crystal	space group	system	theory	remark	result
2D α-In2Se3-like GaInSe2Te with the bottom-to-top atomic sequence Se-Ga-Te-In-Se	-	polar initial geometry, 4-coordinated metal lower and 6-coordinated metal upper, then relaxed	LDA	not checked against measurements; rough, as the gap is nearly or fully closed; another form is lower than the polar one	thickness from atomic positions (z_max − z_min) 6.78 angstrom; z_X,mid − (z_M1 + z_M2)/2 0.320 angstrom; perpendicular 2D polarization P_⊥ (positive from bottom to top) -8.85 pC/m; electrostatic potential difference (top vacuum minus bottom vacuum) -0.999 V
bare β-Si3N4(10-10)	-	Cl atom (bonded to Si, and to Si of the surface) of intact adsorbed SiH2Cl2, coverage 0.76 per nm²	HSE06 ΔSCF on r2SCAN+rVV10 geometries	not checked against measurements; at best metastable, as a reacted form is lower	Cl 2p3/2 binding energy shift relative to Cl bonded to Si in gas-phase SiH2Cl2 0.39 eV
AlH(EtCp) adsorbed on Al/Ru-terminated RuAl(110)	-	-	RPBE//rev-vdW-DF2	the same calculation in rev-vdW-DF2 missed its lab check; an adsorbate's ring lies on the surface, and has nearly left its metal; some starts fell apart, so it may be short-lived	formation energy w.r.t. Al(s) + CH4(g) + H2(g) 6.81 eV
clean Ir(111)	-	band of the skeletal bend at CH bonded to two C and Pt (mixed with the skeletal bend at C bonded to three C; the higher in wavenumber of 2 such; one mode per cell) at the reacting site after the step Pt(MeCp)Me3 → Pt(MeCp)Me2* + Me*, simulation cell of 1.0 nm²	PBEsol	such values missed their lab check in r2SCAN+rVV10; other bonds also changed, which the equation doesn't show; the product may have lower forms	harmonic frequency ω 551 cm-1
NbSi2	P6_222	C40 structure, (11-20)[0001] shear, all other stress components relaxed	r2SCAN	not checked against measurements; in r2SCAN an instability sets in before the peak	γ_eng at τ_peak 21 %
amorphous indium-zinc oxide (1:5 In:Zn)	-	O atom (neighbours Zn at 1.89 Å (which has 3 O), Zn at 1.95 Å (4 O), Zn at 2.10 Å (5 O), In at 2.19 Å (5 O)), melt-quench model no. 6, without defects, 1 eV smearing, energy calibration from the experimental ZnO peak position	r2SCAN with a full core hole	not checked against measurements; a learned potential made the glass	O K-edge XAS peak cross-section (1st of 4 peaks) 0.89 Mb; absolute height of the 2nd of 4 peaks in the oxygen K-edge absorption spectrum 0.90 Mb; maximum cross-section of the 3rd of 4 peaks in the O K-edge absorption spectrum 0.76 Mb; cross section at the 4th of 4 maxima in the O K-edge XANES 0.68 Mb
oxygen interfacial diffusion at the coincidence-lattice interface of Mo(110) against N-terminated WC-type TaN(0001)	-	15:14 surface unit cells, twist angle 0.4°, in-plane strain in TaN of 1.4% and -0.7%	PBEsol	the same calculation in r2SCAN missed its lab check; an idealized interface; metastable, as the host can rebuild around the defect	E_m(O_i) along [-111] 2.09 eV; E_m(O_i) along [1-12] 1.93 eV
near-interface V_O–H defect in the o-Hf0.5Zr0.5O2(100)/a-SiO2 stack	-	0.3 Å beyond interface 2, inside orthorhombic Hf0.5Zr0.5O2	TASK	one site in one model; the passivant doesn't stay bonded at the defect; a nearby site is lower; a lower state of another sort isn't counted; includes a wider rearrangement of the stack; its depth differs with its charge; the same calculation in HSE06 missed its lab check	E(+3/+1) − E_v, orthorhombic Hf0.5Zr0.5O2 2.20 eV
amorphous In-Ga-Zn oxide (In:Ga:Zn = 3:2:1)	-	In atom (bonded to 5 O; to 6 O without the defect; 3.64 Å from the defect) at interstitial H (charge +1; as a hydroxyl; nearest metals Ga at 2.5 Å, In at 2.7 Å, Zn at 2.8 Å, Ga at 3.1 Å and In at 3.1 Å)	r2SCAN	not checked against measurements; a learned potential made the glass; includes a lasting rearrangement of the glass; without the cell's charged background, about 0.2 eV higher per unit of positive charge; with the core hole its sign may differ	initial-state chemical shift of the In 1s binding energy from its mean in the defect-free film 0.38 eV; initial-state ΔBE(In 1s) vs. the same atom without the defect -0.02 eV
4H-SiC	P63mc	Si on C's site next to vanadium (V, which isn't a vacancy) on Si's site, in its lowest form at each charge	DD-r2SCAN	not checked against measurements	(−/0) defect level above the top of the valence band 2.35 eV; pressure coefficient of the energy separation from the VBM up to the (0/-1) level 11 meV/GPa; linear pressure coefficient of E_CBM − ε(0/-1) -8 meV/GPa
bilayer of GaSe-type Ga2SSe (Se-Ga-Ga-S from the bottom) on GaSe-type Ga2SSe (S-Ga-Ga-Se from the bottom) in AbbA AccA stacking	-	site letters run upward through the stack, cations lowercase and anions uppercase	r2SCAN+rVV10	not checked against measurements	ΔE relative to AbbA BaaB stacking 62.01 meV per unit cell; interlayer separation measured between the facing planes of atoms 3.941 angstrom
Ru	P6_3/mmc	randomly distributed substitutional I on Ru sites, 6.2 defects per 100 lattice sites	r2SCAN on PBEsol geometries	-	rough proportion of the projected density of states (PDOS) at the Fermi energy due to ruthenium 98 %; rough proportion of the projected density of states (PDOS) at the Fermi energy due to iodine 2 %
hydroxyl-terminated monoclinic HfO2(-111) with 2.3 terminal and 2.3 bridged OH per nm²	-	band of the antisymmetric C-H stretch of CH3 bonded to C (3 modes per cell) at the reacting site after the step O-H* + AlEt3 → O-AlEt2* + C2H6, simulation cell of 1.3 nm²	rev-vdW-DF2	the product may have lower forms	mean length of the bonds involved in the stretch 1.104 angstrom
TiBr* on TiSi2(131) (C54 phase, Si/Ti termination, cell with a < b < c)	-	-	rev-vdW-DF2	-	shortest Ti-Si distance (adsorbate Ti, surface Si) 2.31 angstrom; shortest Ti_ads–Ti_surf distance 2.89 angstrom; shortest Br-Ti distance (adsorbate Br, surface Ti) 2.62 angstrom; Ti–Br bond length in the adsorbate 2.58 angstrom
fluorinated wurtzite ZnO(10-10), with 11.9 F per nm²	-	ligand transfer F* + Al(CH3)2(OCH3) → OCH3* + AlF(CH3)2, which hands OCH3 to a top Zn atom (originally bonded to 4 F and 1 O), 1.34 nm² cell	rev-vdW-DF2//r2SCAN+rVV10	not checked against measurements; the surface is metastable, as it has a lower form	adsorption energy of the unreacted molecule (negative = exothermic) -2.07 eV
As dangling bond (backed by two Ga and one Al) with added NH2 near the interface of Al2O3 on As-terminated GaAs(001)	-	in the GaAs layer, 1.0 Å from its lower arsenic-terminated (001) boundary with Al2O3 (interface 2)	HISS	one site in one model; the site was built around H, so may be tight; a lower structure may be missing; the passivant also bonds to other atoms; not checked against measurements	ΔE_pass vs. N2 and H2 molecules, Fermi level at the GaAs midgap (exothermic < 0) -1.13 eV; energy of passivation by NH3 with release of 1/2 H2 (exothermic if negative), Fermi level at mid-gap of GaAs 0.09 eV
an In vacancy near the interface of Al2O3 on cation-terminated In0.5Ga0.5As(001)	-	6.4 Å into the In0.5Ga0.5As from interface 2, the lower cation-terminated (001) face of In0.5Ga0.5As against Al2O3, at a site bonded to 4 As	HSE06	one site in one model; a metastable level; this method missed its lab check; includes rebonding	defect transition level above the valence band of In0.5Ga0.5As for charge -1 → -2, without lattice relaxation after the transition 0.78 eV; ionic relaxation energy in charge state -2 after a vertical transition from charge state -1 0.42 eV; defect transition level above the valence band of In0.5Ga0.5As for charge -2 → -1, without lattice relaxation after the transition 0.09 eV; ionic relaxation energy in charge state -1 after a vertical transition from charge state -2 0.27 eV; configuration-coordinate difference ΔQ between the -1 and -2 charge states 7.9 amu^½ Å
α-cristobalite SiO2(101) with 4.9 single silanols per nm²	-	band of the antisymmetric deformation of CH3 bonded to N (12 modes per cell) at the reacting site after the step Hf-O-H* + Hf(NMe2)4 → Hf-O-Hf(NMe2)3* + HNMe2 (earlier: HfCl4 binds at O-H and loses Cl as HCl, then H2O replaces the grafted group's Cl with OH, releasing HCl (three times)), 1.6 nm² cell	r2SCAN+rVV10	such values missed their lab check in r2SCAN+rVV10; the product may have lower forms	harmonic vibrational frequency (intensity-weighted average) 1481 cm-1; harmonic freq. (deuterated, H → D) 1065 cm-1
diamond (C)	-	substitutional O complexed with substitutional Mg, charge 0, spin 1, about Cs symmetry, nucleus: Mg with 1 O at 1.73 Å and 10 C at 1.83 to 2.59 Å, part of the defect, 2.43 Å from the atom with the most spin	r2SCAN on HSE06 geometries	the ground state is unsure	C_Q(²⁵Mg) 29.8 MHz; site spin magnetisation (Voronoi-cell integration) 0.066 electrons
the reaction Rh(Cp)* → Rh* + (Cp)* on Rh(100)	-	-	optB88-vdW//rev-vdW-DF2	this method puts whole depositions too far uphill	surface reaction energy ΔE, each adsorbate in its own cell -0.39 eV
Ge-Ge scission by HF2⁻(aq) (Ge model cluster: GeH2(GeH3)-GeH3)	-	no extra explicit waters, [etchant] = 1 mol/L, direct path with no adduct formed	LC-ωPBE-D3(BJ)/SMD//B3LYP-D4	this method missed its lab check; the change with temperature is unreliable; with so few waters the barrier may be far off; ωB97M-V's barriers for Ge and SiGe are far above those from measured etch rates	decadic logarithm of the Eyring–Polanyi rate per bond in s⁻¹ at 80 °C with etchant at 1 mol dm⁻³ -10.5
(Sc, Mo)-codoped t-Hf0.5Zr0.5O2 (P42/nmc) with dopants on 12.5% and 6.25% of cation sites, respectively	-	fully relaxed, single Hf13Zr13Sc4Mo2O64 SQS	HSE06	not checked against measurements; the tetragonal cell is distorted, and is tetragonal only on average	calculated electronic band gap (counting any defect levels) 3.83 eV
otherwise H-covered Ge(001) with a (2×1) reconstruction	-	reaction Cl* + H* → HCl(g) (recombinative desorption) at facing atoms of two dimer rows (Ge-Cl and Sn-H), surface supercell of 2.56 nm²	transition-state theory on rev-vdW-DF2//r2SCAN+rVV10	r2SCAN+rVV10 missed its lab check on barriers; the products lie above the transition state	log10 k (k in s⁻¹) at 300 °C -1.4; log10 k (k in s⁻¹) at 400 °C 0.8; log10 k (k in s⁻¹) at 500 °C 2.5
GaAs(110) (clean surface)	-	etch step NF3(g) → F (on 1 Ga) + NF2 (on 1 As) (NF3 breaking its N-F bond), in-plane cell area of 1.35 nm²	HSE06-D3(BJ)//r2SCAN+rVV10	not checked against measurements	barrier height ΔE‡ above the adsorbed pre-reaction complex 0.37 eV; E_TS (relative to separated reactants) 0.17 eV; reverse activation energy 2.12 eV; overall energy barrier (largest rise from any state to a later one) 0.37 eV